Relaxed structures from a DFT study of interstitial O near the interface of monoclinic HfO2(001) on amorphous SiO2

They can include metastable forms and reference structures, such as a clean host or a free molecule. Learned potentials proposed many of the starting structures, and made any amorphous part.

A periodic cell (Hf50O178Si39), relaxed in r2SCAN:
267
Lattice="11.4649 0 0 0.1224 11.5557 0 0 0 26.6217" pbc="T T T"
O 10.476 1.899 0.083
O 0.457 4.149 0.064
O 2.886 8.62 0.134
O 7.984 8.935 0.145
O 3.399 11.291 0.067
O 6.473 6.585 0.244
O 1.202 6.751 0.21
O 6.04 3.984 0.279
O 9.344 5.39 0.321
O 2.734 2.28 0.494
O 0.586 9.331 0.495
O 7.416 0.239 0.659
Hf 5.651 11.347 0.655
Hf 9.99 9.059 0.941
Hf 3.264 6.701 1.117
Hf 0.745 2.243 1.22
Hf 7.585 4.577 1.21
O 5.388 6.633 1.248
Hf 9.084 0.852 1.397
Hf 4.637 3.116 1.389
Hf 11.482 5.602 1.563
Hf 2.396 10.108 1.56
Hf 6.894 7.971 1.71
O 1.173 0.326 1.777
O 8.259 2.76 1.783
O 3.447 4.781 1.754
O 5.755 9.619 1.809
O 10.559 7.356 1.973
O 5.431 1.425 2.379
O 10.094 10.716 2.389
O 0.848 3.785 2.544
O 7.756 6.144 2.6
O 3.268 8.322 2.603
O 10.783 1.751 2.731
O 1.65 6.285 2.741
O 8.587 8.684 2.729
O 6.196 4.044 2.82
O 3.847 10.952 2.771
O 10.296 5.129 3.21
O 8.141 0.613 3.289
O 3.489 2.818 3.28
O 1.22 9.732 3.263
Hf 0.188 0.006 3.649
O 5.955 7.636 3.59
Hf 7.107 2.337 3.663
Hf 2.574 4.583 3.701
Hf 9.446 6.977 3.735
Hf 4.835 9.329 3.749
Hf 3.962 1.023 4.05
Hf 1.743 7.937 4.15
Hf 8.65 10.341 4.083
Hf 10.821 3.352 4.154
Hf 6.291 5.698 4.19
O 1.914 0.761 4.42
O 4.27 5.437 4.431
O 6.632 10.117 4.401
O 8.821 3.067 4.499
O 11.206 7.559 4.552
O 5.853 1.334 5.04
O 10.534 10.553 5.042
O 1.278 3.619 5.106
O 8.211 5.939 5.173
O 3.628 8.248 5.17
O 11.12 1.474 5.329
O 4.359 10.717 5.348
O 6.573 3.797 5.382
O 2.015 6.075 5.389
O 8.923 8.4 5.37
O 3.576 2.014 5.931
O 1.342 8.975 5.921
O 8.268 11.295 5.93
O 10.474 4.389 5.957
O 5.926 6.559 6.09
Hf 1.57 1.729 6.288
Hf 10.822 8.623 6.339
Hf 6.267 10.973 6.29
Hf 8.454 4.063 6.354
Hf 3.895 6.357 6.368
Hf 9.891 0.419 6.713
Hf 5.302 2.745 6.716
Hf 3.095 9.653 6.75
Hf 0.748 5.06 6.79
Hf 7.68 7.343 6.798
O 2.118 11.439 7.045
O 8.953 2.237 7.126
O 4.317 4.516 7.108
O 6.679 9.119 7.069
O 11.291 6.855 7.226
O 10.866 10.273 7.645
O 6.2 1.044 7.658
O 1.637 3.348 7.718
O 8.563 5.646 7.797
O 3.988 7.951 7.769
O 4.763 10.524 7.931
O 0.085 1.288 7.951
O 6.996 3.628 7.994
O 2.424 5.922 8.026
O 9.332 8.195 8.027
O 8.82 0.087 8.524
O 1.994 9.299 8.509
O 4.281 2.438 8.557
O 11.144 4.708 8.629
O 6.666 7.045 8.697
Hf 7.902 1.877 8.904
Hf 5.653 8.811 8.938
Hf 1.081 11.114 8.884
Hf 3.308 4.209 8.967
Hf 10.217 6.518 9.072
Hf 4.694 0.596 9.29
Hf 0.154 2.892 9.38
Hf 7.098 5.208 9.443
Hf 9.375 9.832 9.356
Hf 2.486 7.554 9.452
O 2.697 0.256 9.674
O 7.382 9.549 9.707
O 5.085 4.905 9.839
O 9.628 2.446 9.866
O 0.519 7.109 9.91
O 11.256 10.126 10.206
O 6.588 0.838 10.251
O 2.026 3.169 10.314
O 8.962 5.388 10.425
O 4.424 7.734 10.39
O 7.326 3.295 10.539
O 5.127 10.23 10.508
O 0.454 0.994 10.554
O 2.818 5.601 10.621
O 9.68 7.926 10.721
O 4.317 1.597 11.091
O 2.107 8.845 11.104
O 8.966 10.951 11.137
O 11.251 3.861 11.265
Hf 2.311 1.21 11.547
O 6.708 6.11 11.523
Hf 9.213 3.625 11.6
Hf 4.704 5.92 11.616
Hf 7.055 10.457 11.595
Hf 0.11 8.253 11.702
Hf 6.131 2.188 11.798
Hf 10.749 11.531 11.838
Hf 3.849 9.466 11.902
Hf 1.562 4.581 12.031
Hf 8.409 7.024 12.38
O 7.517 8.75 12.358
O 3.02 11.14 12.363
O 5.009 3.847 12.465
O 1.46 6.875 12.555
O 10.996 9.829 12.715
O 9.64 1.651 12.794
O 7.21 0.66 12.878
O 2.551 2.888 12.88
O 4.003 7.716 13.006
O 7.607 3.064 13.058
O 9.358 4.923 13.112
O 5.461 10.509 13.074
O 0.699 0.655 13.154
O 3.288 5.393 13.249
O 10.484 7.064 13.155
O 4.777 1.595 13.645
Si 8.252 1.693 13.648
Si 4.019 3.115 13.559
Si 2.71 6.881 13.578
O 0.488 4.777 13.655
Si 10.602 5.585 13.936
Si 5.038 0.03 14.248
O 1.598 9.806 14.259
O 8.078 6.935 14.365
Si 0.845 11.28 14.469
O 4.009 3.631 15.047
O 2.279 7.375 15.06
O 3.943 10.975 15.078
O 10.799 11.033 15.058
O 8.218 1.644 15.27
O 6.151 0.208 15.395
O 10.449 5.42 15.54
Si 1.585 8.768 15.523
O 8.932 9.143 15.534
O 1.555 0.387 15.717
Si 8.232 7.676 15.773
O 11.493 8.62 15.909
Si 10.338 9.776 15.987
Si 6.918 1.337 16.243
Si 2.919 11.067 16.308
O 6.027 2.686 16.461
Si 4.655 3.561 16.515
O 6.783 7.83 16.45
O 2.422 9.553 16.683
O 4.879 5.093 16.958
O 9.077 6.941 16.979
Si 10.298 5.89 17.075
O 3.514 2.89 17.431
O 10.243 10.308 17.493
O 3.461 0.243 17.574
O 0.193 6.604 17.595
O 7.26 0.725 17.698
O 4.605 7.674 17.716
Si 6.117 8.277 17.838
O 6.337 9.866 17.923
Si 4.237 6.122 18.04
O 2.649 5.95 18.122
O 10.054 4.699 18.19
Si 3.11 1.633 18.342
O 1.537 1.624 18.667
Si 7.072 11.052 18.739
Si 1.247 6.36 18.79
Si 10.096 10.542 19.069
O 6.699 7.654 19.236
O 8.504 10.64 19.396
O 10.771 0.327 19.462
O 4.92 5.728 19.451
Si 10.75 4.354 19.646
O 4.026 1.734 19.652
O 0.689 5.16 19.716
O 1.419 7.692 19.673
Si 0.418 1.432 19.824
O 11.056 2.802 19.907
O 10.805 9.33 19.884
O 6.008 11.407 19.899
Si 6.188 6.428 20.167
O 7.4 5.383 20.341
Si 0.783 8.909 20.498
O 1.86 10.134 20.456
Si 4.862 0.819 20.681
O 9.836 4.793 20.9
O 1.216 1.013 21.194
O 3.718 0.023 21.548
O 5.849 1.779 21.508
Si 8.389 4.973 21.557
Si 2.239 11.256 21.581
O 5.674 6.848 21.656
O 5.305 4.247 22.141
O 0.576 8.507 22.06
O 7.814 3.571 22.209
Si 6.299 3.006 22.436
O 8.449 6.186 22.648
Si 5.268 5.745 22.778
O 1.767 10.632 23.024
O 3.781 5.962 23.324
Si 0.78 9.371 23.41
O 6.079 2.408 23.941
O 6.335 5.758 24.01
O 10.822 9.883 23.96
Si 7.728 6.606 24.074
O 10.116 0.776 24.307
O 7.256 8.152 24.288
O 11.34 3.038 24.403
O 1.765 4.842 24.454
O 8.303 10.462 24.495
O 3.49 1.416 24.559
O 1.369 8.43 24.59
Si 3.315 5.212 24.684
O 10.707 5.545 24.718
Si 9.829 10.832 24.794
Si 4.796 2.378 24.904
O 4.142 3.844 24.947
Si 0.352 4.443 25.063
Si 11.095 1.67 25.186
Si 7.329 9.429 25.294
Si 9.544 6.317 25.569
O 1.094 1.051 25.661
O 5.959 10.172 25.681
O 3.599 6.171 25.905
Si 2.728 1.07 25.954
O 10.152 7.763 25.97
Si 1.391 8.247 26.184
O 5.138 1.716 26.366
O 9.994 10.835 26.413

A periodic cell (Hf100O357Si78, charge +2), relaxed in HSE06:
535
Lattice="11.5873 11.5557 0 -11.3424 11.5557 0 0 0 26.6217" pbc="T T T"
O -0.925 1.826 0.108
O 0.542 4.098 0.084
O 2.866 8.65 0.118
O -3.504 8.837 0.105
O 7.919 8.787 0.073
O 3.443 11.339 0.074
O -7.932 11.367 0.147
O -0.835 13.402 0.11
O 0.666 15.653 0.06
O 3.03 20.224 0.09
O -5.144 16.195 0.246
O 1.329 18.323 0.23
O 1.202 6.765 0.252
O 6.28 15.703 0.316
O -1.691 16.91 0.432
O -1.837 5.293 0.522
O 0.577 9.332 0.503
O 2.922 13.866 0.507
O 0.739 20.882 0.516
O -3.882 11.862 0.624
O -8.539 13.861 0.569
O -5.985 7.028 0.725
Hf -5.748 11.388 0.711
Hf 5.685 11.412 0.659
O 7.583 11.763 0.659
Hf 3.697 18.343 0.927
O 5.429 6.711 0.989
Hf -1.471 9.017 0.976
Hf -1.296 20.586 0.962
Hf 3.21 6.745 1.104
Hf 0.921 13.801 1.218
Hf 0.784 2.224 1.256
Hf -3.716 4.48 1.26
Hf -3.383 16.108 1.301
Hf -2.187 12.335 1.395
Hf 9.254 12.34 1.412
Hf 4.842 14.748 1.385
Hf 2.409 10.132 1.546
Hf -6.719 14.713 1.539
Hf 0.043 5.559 1.607
Hf -9.039 10.091 1.578
Hf 0.288 17.158 1.582
Hf -4.631 7.986 1.676
Hf 6.904 8.033 1.724
O 3.553 4.857 1.793
O 5.819 9.658 1.832
O -10.124 11.871 1.796
O 1.321 11.881 1.772
O 8.442 14.231 1.804
O -3.018 14.274 1.768
O 3.747 16.474 1.763
O -5.59 9.742 1.895
O -0.841 7.353 2.017
O -0.726 18.908 2.003
O -1.333 10.69 2.4
O 10.129 10.672 2.404
O -5.915 12.973 2.419
O 5.592 13.001 2.356
O -3.713 6.171 2.463
O 1.029 15.337 2.546
O -3.569 17.705 2.49
O 0.882 3.783 2.574
O -8.174 8.338 2.571
O 3.287 8.335 2.567
O -0.639 1.729 2.747
O -2.847 8.675 2.723
O 8.593 8.655 2.714
O -0.524 13.301 2.726
O -5.059 15.547 2.738
O 1.704 6.282 2.765
O -7.612 10.929 2.827
O 3.881 10.949 2.767
O 6.434 15.571 2.83
O 1.778 17.814 2.845
O -1.085 16.632 3.14
O -1.155 5.114 3.242
O 3.666 14.408 3.217
O 1.264 9.746 3.266
O -3.197 12.127 3.269
O 8.285 12.116 3.29
O -7.841 14.378 3.259
O 1.369 21.278 3.268
O -5.575 7.573 3.478
O 5.89 7.569 3.459
Hf 2.573 4.61 3.75
Hf -1.99 6.982 3.73
Hf -11.121 11.542 3.672
Hf 0.336 11.565 3.66
Hf -4.21 13.837 3.693
Hf 7.265 13.841 3.692
Hf 2.751 16.172 3.706
Hf -1.824 18.511 3.735
Hf -6.617 9.331 3.77
Hf 4.833 9.34 3.752
Hf 4.096 12.61 4.029
Hf -2.8 10.311 4.106
Hf 8.67 10.31 4.119
Hf -7.375 12.556 4.093
Hf 1.907 19.479 4.147
Hf -0.624 3.332 4.19
Hf -5.149 5.682 4.188
Hf 1.749 7.952 4.155
Hf -0.482 14.903 4.152
Hf -5.044 17.223 4.186
O 6.652 10.028 4.429
O -9.409 12.32 4.438
O 2.063 12.342 4.4
O -2.617 3.033 4.512
O 4.307 5.37 4.463
O -4.807 10.03 4.466
O -2.499 14.599 4.483
O 4.448 16.939 4.486
O -0.239 7.551 4.569
O -0.104 19.083 4.574
O -0.916 10.561 5.042
O 5.986 12.866 5.028
O 1.298 3.624 5.124
O -3.247 5.932 5.122
O 3.637 8.25 5.15
O 10.55 10.551 5.053
O -5.471 12.879 5.053
O 1.427 15.196 5.096
O -3.133 17.488 5.108
O -7.813 8.254 5.168
O -0.313 1.465 5.345
O 4.38 10.716 5.338
O -0.187 13.033 5.323
O 2.054 6.066 5.39
O -2.509 8.389 5.371
O -7.074 10.724 5.368
O -4.747 15.342 5.351
O 6.727 15.332 5.388
O 2.202 17.633 5.419
O -2.378 19.936 5.358
O 1.359 8.97 5.918
O -3.181 11.304 5.919
O 8.278 11.289 5.922
O -7.75 13.59 5.919
O 3.721 13.602 5.888
O -0.851 15.965 5.918
O 1.488 20.525 5.917
O -0.974 4.376 5.965
O -5.507 6.594 6.048
O 5.945 6.588 6.024
Hf 1.587 1.727 6.316
Hf -5.171 10.952 6.321
Hf 6.276 10.96 6.297
Hf 1.721 13.294 6.286
Hf -2.86 15.612 6.34
Hf -2.993 4.051 6.365
Hf 3.919 6.354 6.381
Hf -0.621 8.618 6.358
Hf 4.056 17.906 6.393
Hf -0.485 20.173 6.355
Hf -1.434 11.978 6.719
Hf 10.024 11.97 6.733
Hf -6.023 14.307 6.734
Hf 5.44 14.304 6.726
Hf 0.76 5.06 6.817
Hf -3.767 7.344 6.808
Hf -8.358 9.648 6.769
Hf 3.109 9.658 6.755
Hf 0.898 16.62 6.793
Hf -3.645 18.902 6.792
O 2.139 11.444 7.033
O 4.361 4.532 7.131
O -4.745 9.12 7.109
O 6.708 9.118 7.082
O -9.324 11.438 7.054
O -2.37 13.797 7.12
O 9.09 13.785 7.134
O 4.496 16.085 7.145
O -0.149 6.855 7.239
O -0.018 18.413 7.239
O -0.587 10.275 7.64
O -0.465 21.823 7.649
O 1.645 3.345 7.723
O -5.137 12.599 7.664
O 6.327 12.594 7.652
O 1.772 14.904 7.703
O -2.896 5.648 7.774
O -7.464 7.95 7.775
O 3.998 7.95 7.755
O -2.776 17.204 7.754
O -6.678 10.508 7.942
O 4.783 10.511 7.923
O 0.226 12.839 7.937
O 0.101 1.278 7.954
O 2.445 5.91 8.028
O -2.11 8.189 8.031
O -4.328 15.175 7.973
O 7.142 15.17 7.996
O 2.572 17.46 8.04
O -1.993 19.74 8.019
O 2.01 9.299 8.502
O -2.517 11.637 8.509
O 8.948 11.631 8.519
O -7.059 13.988 8.539
O 4.399 13.98 8.529
O 2.127 20.847 8.511
O -0.311 4.705 8.623
O -0.195 16.254 8.597
O -4.797 7.03 8.681
O 6.663 7.03 8.659
Hf 5.666 8.802 8.941
Hf -10.375 11.105 8.893
Hf 1.088 11.112 8.879
Hf -3.433 13.425 8.903
Hf 8.034 13.422 8.915
Hf 3.32 4.204 8.983
Hf -5.797 8.801 8.959
Hf 3.45 15.758 8.982
Hf -1.239 6.512 9.084
Hf -1.11 18.062 9.07
Hf -6.644 12.148 9.3
Hf 4.821 12.148 9.291
Hf 0.156 2.888 9.393
Hf -2.089 9.829 9.369
Hf 9.378 9.818 9.37
Hf 0.279 14.446 9.374
Hf -4.247 16.759 9.438
Hf -4.368 5.201 9.453
Hf 2.487 7.551 9.464
Hf 2.615 19.1 9.47
O -4.075 9.539 9.729
O 7.387 9.536 9.716
O -8.639 11.812 9.67
O 2.826 11.813 9.658
O -1.83 2.434 9.871
O 0.527 7.094 9.926
O -1.707 13.989 9.858
O -6.251 16.446 9.854
O 5.216 16.44 9.866
O 0.651 18.641 9.927
O -0.207 10.137 10.197
O -0.084 21.685 10.207
O 2.022 3.181 10.31
O -4.755 12.401 10.254
O 6.707 12.399 10.252
O 2.142 14.737 10.297
O -2.499 5.373 10.399
O -7.034 7.736 10.394
O 4.428 7.737 10.379
O -2.379 16.929 10.379
O -6.326 10.229 10.522
O 5.136 10.228 10.506
O 0.587 12.549 10.541
O -4.007 14.846 10.52
O 7.461 14.844 10.535
O 0.463 0.989 10.553
O 2.833 5.603 10.634
O 2.961 17.158 10.638
O -1.77 7.917 10.721
O -1.649 19.475 10.711
O 2.112 8.824 11.104
O 8.969 10.944 11.135
O -2.495 10.952 11.133
O -7.027 13.176 11.068
O 4.437 13.18 11.058
O 2.238 20.381 11.109
O -0.092 15.423 11.238
O -0.213 3.861 11.259
O -4.75 6.11 11.511
Hf -9.026 12.764 11.54
Hf 2.439 12.766 11.528
O -4.628 17.667 11.495
Hf -2.25 3.619 11.6
Hf 4.708 5.917 11.63
Hf -4.403 10.461 11.612
Hf 7.059 10.458 11.603
Hf -2.127 15.174 11.582
Hf 4.831 17.471 11.641
Hf 0.113 8.243 11.718
Hf 0.239 19.8 11.714
Hf -0.708 11.533 11.834
Hf 10.754 11.527 11.844
Hf -5.215 13.754 11.798
Hf 6.247 13.753 11.801
Hf -7.607 9.461 11.912
Hf 3.857 9.463 11.899
Hf 1.552 4.592 12.045
Hf 1.674 16.147 12.031
O -8.443 11.134 12.339
O 3.018 11.135 12.327
Hf -3.063 7.027 12.399
O -3.946 8.756 12.368
O 7.509 8.752 12.357
Hf -2.938 18.583 12.383
O -6.335 15.415 12.487
O 5.13 15.414 12.493
O 1.461 6.866 12.579
O 1.586 18.423 12.58
O -0.454 9.831 12.702
O -0.332 21.382 12.709
O -1.708 13.209 12.789
O 9.754 13.203 12.795
O 2.662 14.446 12.839
O 2.543 2.89 12.85
O -4.135 12.228 12.877
O 7.327 12.224 12.875
O -7.455 7.689 12.994
O 4.011 7.692 12.981
O -3.728 14.626 13.032
O 7.734 14.621 13.042
O -2.123 4.941 13.091
O -6.009 10.511 13.092
O 5.453 10.512 13.079
O 0.815 12.206 13.145
O -2.003 16.501 13.066
O -0.991 7.066 13.172
O -10.648 12.204 13.153
O -0.864 18.62 13.152
O 3.283 5.383 13.273
O 3.402 16.934 13.276
Si -7.344 14.666 13.548
Si 4.113 14.664 13.546
Si 2.72 6.878 13.591
O -6.558 13.16 13.594
O 4.899 13.157 13.588
Si -3.093 13.263 13.646
Si 8.368 13.256 13.649
O 0.58 16.322 13.635
Si 2.84 18.43 13.597
O 0.461 4.774 13.655
Si -0.887 5.58 13.944
Si -0.765 17.134 13.919
Si -6.306 11.615 14.243
Si 5.154 11.612 14.233
O 1.607 9.828 14.26
O 1.731 21.383 14.268
O -3.425 6.924 14.361
O -3.272 18.48 14.35
Si -10.634 11.284 14.475
Si 0.828 11.284 14.466
O 2.32 7.417 15.061
O -0.678 11.014 15.052
O 10.788 11.016 15.056
O -7.543 11.071 15.08
O 3.918 11.059 15.065
O -7.446 15.069 15.06
O 4.005 15.058 15.061
O 2.436 18.966 15.068
O -3.143 13.246 15.266
O 8.321 13.235 15.269
O -5.2 11.817 15.387
O 6.256 11.819 15.38
O -1.061 5.394 15.541
Si 1.624 8.807 15.532
O -2.486 9.083 15.538
O 8.975 9.092 15.541
O -0.938 16.94 15.512
Si 1.745 20.36 15.539
O -9.831 11.967 15.724
O 1.635 11.971 15.711
Si -3.264 7.662 15.769
Si -3.116 19.21 15.763
O 0.08 8.643 15.946
Si -1.108 9.759 16
O 0.2 20.2 15.952
Si -0.986 21.319 16.004
Si -4.448 12.954 16.238
Si 7.009 12.952 16.234
Si -8.564 11.136 16.313
Si 2.901 11.138 16.3
O -4.715 7.919 16.405
O 6.767 7.865 16.393
O -5.338 14.308 16.437
O 6.125 14.31 16.427
Si -6.732 15.149 16.494
Si 4.73 15.15 16.489
O -9.004 9.605 16.681
O 2.455 9.612 16.676
O 4.77 5.172 16.771
O 4.889 16.73 16.758
O -2.499 6.857 16.976
O -2.322 18.426 16.968
Si -1.25 5.844 17.081
Si -1.089 17.391 17.051
O -1.24 10.303 17.496
O 10.23 10.305 17.501
O -7.803 14.536 17.522
O 3.669 14.542 17.529
O 0.077 6.604 17.602
O 4.553 7.732 17.598
O -7.932 11.89 17.577
O 3.543 11.896 17.556
O 0.266 18.112 17.558
O -6.896 7.719 17.661
O -4.131 12.343 17.697
O 7.32 12.343 17.695
Si -5.393 8.339 17.792
Si 6.063 8.33 17.751
O 6.315 9.912 17.849
Si 4.152 6.182 17.882
O -5.174 9.924 17.92
Si 4.319 17.714 17.918
O 2.566 6.037 18.025
O 2.741 17.558 18.114
O -1.463 4.66 18.209
O -1.312 16.194 18.16
Si -8.262 13.262 18.382
Si 3.21 13.258 18.374
O 1.506 1.725 18.701
Si -4.427 11.106 18.732
Si 7.03 11.084 18.703
O 1.637 13.271 18.695
Si 1.174 6.375 18.752
Si 1.316 17.915 18.76
Si -1.396 10.579 19.063
Si 10.062 10.584 19.066
O -4.805 7.69 19.171
O 6.611 7.698 19.152
O 5.1 17.214 19.241
O 4.861 5.716 19.254
O -2.988 10.7 19.373
O 8.466 10.693 19.362
O -0.582 11.918 19.425
O 10.868 11.929 19.427
O 1.332 7.698 19.649
Si -0.632 15.909 19.633
O 1.434 19.258 19.631
Si -0.752 4.37 19.669
O 0.664 5.158 19.684
O -7.364 13.303 19.706
O 4.105 13.284 19.699
O 0.77 16.716 19.694
Si 0.382 1.468 19.84
Si 0.516 13.015 19.837
O -0.711 9.381 19.916
O -5.477 11.45 19.906
O 5.95 11.379 19.864
O -0.598 20.946 19.928
O -0.456 2.827 19.994
Si -5.32 6.428 20.034
Si 6.078 6.442 20.01
O -0.325 14.374 19.982
O -4.049 16.97 20.218
O -4.083 5.447 20.312
Si 0.729 8.911 20.495
O -9.643 10.112 20.453
O 1.829 10.11 20.461
Si 0.845 20.467 20.492
Si 4.951 12.336 20.683
Si -6.524 12.369 20.709
O -1.594 16.411 20.832
O -1.658 4.876 20.915
O -10.164 12.548 21.193
O 1.311 12.546 21.193
Si -3.059 16.596 21.433
Si -3.126 5.015 21.535
O -6 6.817 21.466
O 5.455 6.844 21.462
O 5.973 13.261 21.512
Si -9.268 11.234 21.57
Si 2.207 11.233 21.578
O -7.667 11.548 21.552
O 3.81 11.543 21.556
O -5.56 13.302 21.595
O 5.371 15.741 21.995
O -6.192 15.781 22.031
O 0.537 8.485 22.054
O 7.895 15.149 22.136
O -3.638 15.219 22.117
O 0.676 20.033 22.052
Si 6.399 14.546 22.362
Si -5.123 14.614 22.395
Si 5.169 17.251 22.549
O -3.052 17.854 22.484
Si 5.039 5.75 22.573
O -3.162 6.194 22.675
O -9.744 10.615 23.017
O 1.724 10.609 23.022
O 3.678 17.356 23.104
O 3.593 5.966 23.212
Si 0.755 9.339 23.401
Si 0.883 20.893 23.398
O -5.459 5.857 23.843
O -5.251 17.418 23.796
Si -3.873 18.23 23.832
O 6.226 14.011 23.895
Si -4.063 6.618 23.966
O -0.666 9.817 23.988
O -5.23 14.136 23.955
O -0.553 21.367 23.955
O -4.335 8.181 24.246
O 7.145 8.213 24.185
O -1.203 12.264 24.339
O 10.312 12.262 24.34
O -0.116 2.977 24.43
O 1.75 4.779 24.439
O -0.158 14.578 24.434
O 1.919 16.086 24.375
O -3.171 10.419 24.5
O 8.301 10.448 24.506
Si 3.26 5.275 24.64
O 1.349 8.403 24.589
O 3.678 13.009 24.581
Si 3.39 16.694 24.558
O 1.481 19.981 24.595
O -7.677 13.034 24.707
O -0.455 17.142 24.74
O -0.749 5.471 24.771
Si -1.648 10.776 24.808
Si 9.835 10.777 24.797
Si 4.978 13.978 24.893
Si -6.458 14.104 24.979
O -7.167 15.536 24.974
O 4.353 15.451 24.965
Si 0.373 4.37 25.089
Si 0.514 15.908 25.061
O -3.03 17.623 25.069
Si -0.307 1.608 25.214
Si -0.251 13.191 25.204
O -3.31 6.044 25.289
Si -4.174 9.416 25.289
Si 7.288 9.427 25.259
O -5.494 10.208 25.735
O 5.956 10.199 25.7
O -10.15 12.621 25.692
O 1.262 12.679 25.662
Si -1.564 17.831 25.672
O 3.554 17.762 25.701
Si -1.779 6.205 25.765
O 3.505 6.25 25.854
O -1.283 7.696 26.026
Si -8.532 12.669 26.026
Si 2.898 12.675 25.96
O -1.144 19.331 25.983
Si 1.369 8.254 26.182
Si 1.534 19.793 26.187
O -1.502 10.778 26.433
O 9.982 10.768 26.421
O 5.364 13.362 26.367
O -5.986 13.651 26.488
O -5.227 17.582 26.583
